Simulation summary

- orthorhombic HfSr2Te4 (Pbam): PBEsol (remark: doubtful: the gap is so narrow that the bands may be inverted) hole conductivity effective mass (directional harmonic mean) 0.310 m0
- monoclinic PtHf2S3Se3 (Cm), 2D form, 2 layers: r2SCAN+D3(BJ) (remark: doubtful) conduction band minimum below the vacuum level 4.83 eV
- Pd4Cu5 (I4/mmm), (110) surface, 11.3 Å film: r2SCAN+rVV10 work function φ 4.87 eV
- orthorhombic AlInPAs (Pmm2), As_Al× center (next to 4 As), 32-atom cell, from the pure elements: SevenNet-l3i5 (machine-learned potential) ΔE_f 1.46 eV
- rhombohedral Au3Pt(11-20) surface (R-3m), 4.3 Å film: EAM (force field) surface energy γ 0.75 J m⁻²
- monoclinic Ga4Zn5Ca2Sr (C2): PBEsol polycrystalline longitudinal elastic wave velocity v_l 4.364 km/s, polycrystalline shear wave velocity 2.525 km/s, θ_D from elastic constants 313.3 K
- tetragonal CuBO2(1 1 0) surface (I-42d), 6.1 Å film: r2SCAN+D3(BJ)-ATM calculated direct gap E_g,dir 2.181 eV
- rhombohedral Ni3Pd3Fe2Mn (R32): PBEsol E_form 0.03 eV/atom
- monoclinic InCu3O6 (C2/m), Au_Cu center (4-fold site), 1 in 9: PBEsol (remark: doubtful: two programs disagree under PBEsol) cell spin magnetic moment 1.652 μB
- Co6BSnPb (F-43m): LDA (remark: doubtful: it includes the strain energy of another functional's geometry) ΔH_mix relative to Co6BSn2 (Fm-3m) and Co6BPb2 (Fm-3m) 39.07 meV atom⁻¹
- orthorhombic CuAu3Ag3 (Imm2): HSE06 E_form -0.03 eV/atom
- rhombohedral Sn2HfMg (R-3m): AM05 electronic DOS in a window of about ±0.2 eV centered on the Fermi energy 0.387 states/eV per atom, average Fermi velocity 7.846 10⁵ m/s
- rhombohedral VZr3Se8 (R-3m), 2D form, 2 layers: HSE06+D3(BJ) (remark: doubtful: the run may have ended in a false, metastable or unconverged electronic or spin state) electronic DOS in a window of about ±0.2 eV centered on the Fermi energy 0.169 states/eV per atom, spin polarization P close to the Fermi level 38.25 %, maximum atom-resolved spin moment 1.815 μB
- PdNb2S6 (C2/m), Mo substituting for Nb, 1 in 6: TM (remark: doubtful: it includes the strain energy of another functional's geometry) substitutional energy 1.48 eV
- tetragonal PrTeCl (P4/nmm): mBEEF E_form -2.14 eV/atom
- ZnInAsSe (R3m), (11-20) surface, 16.7 Å film: r2SCAN+SOC conduction band minimum below the vacuum level 4.18 eV
- orthorhombic Ir2ScAs2 (Fmmm): r2SCAN electronic DOS in a window of about ±0.4 eV centered on the Fermi energy 0.551 states/eV per atom
- monoclinic Pd7Ta (C2/m): r2SCAN lattice parameter along the a axis 5.584 Å, unit-cell parameter b 5.582 Å, c-axis lattice parameter 8.233 Å
- tetragonal ZnTa (P4/nmm): HSE06 electronic DOS in a window of about ±0.4 eV centered on the Fermi energy 0.621 states/eV per atom
- hexagonal Ag4YMg6 (P-6m2), Mn_Mg center (13-fold site), 1 in 18: PBEsol substitutional energy 1.50 eV
- tetragonal ZnNiRhHf (I-4m2): AM05 (remark: doubtful: it includes the strain energy of another functional's geometry) E_form -0.60 eV/atom
- Zn2CuRh3, slab cut parallel to the (010) plane, about 13 Å thick ({110} on the underlying cubic axes), with Ni for the outermost Cu: r2SCAN (remark: doubtful) work function φ 4.83 eV
- Ag2MnSnS4 (I-4): PBEsol maximum atom-resolved spin moment 3.985 μB
- tetragonal CuNiZr4 (P4/mcc), Cu_Zr× center, 24-atom cell: PBEsol electronic DOS in a window of about ±0.4 eV centered on the Fermi energy 1.107 states/eV per atom
- TiNiSi-type NiMnGe(0 1 0) surface, 7.3 Å film: HSE06 (remark: doubtful) electronic DOS in a window of about ±0.2 eV centered on the Fermi energy 0.363 states/eV per atom
- monoclinic CuAg5 (Cm): HSE06 electronic DOS in a window of about ±0.2 eV centered on the Fermi energy 0.250 states/eV per atom
- triclinic SnCsSe3 (P-1): PBEsol average volume per atom 34.8 Å^3/atom
- tetragonal InPd2Pt (P4/mmm): TM (remark: doubtful: it includes the strain energy of another functional's geometry) E_form -0.45 eV/atom
- Cu3Al2 (R-3m), (10-11) surface, 4.7 Å film: r2SCAN work function φ 4.31 eV
- orthorhombic NiCo3Fe4B4 (Amm2), V_Co× center (next to 4 B, 4 Co, 4 Fe and 3 Ni), 36-atom cell, from the pure elements: HSE06 (remark: doubtful: it includes the strain energy of another functional's geometry) ΔE_f 1.72 eV
- monoclinic ZnCd2Te3(1 0 0) surface (C2), 6.7 Å film: HSE06 ⟨d_NN⟩ 2.677 Å, separation of the film's two opposite outermost atomic planes 4.957 Å, minimum atomic pair distance r_min 2.607 Å
- orthorhombic AgScSrSeTe2(1 1 0) surface (Cmcm), 8.1 Å film: r2SCAN+D3(BJ)-ATM VBM depth below vacuum 5.03 eV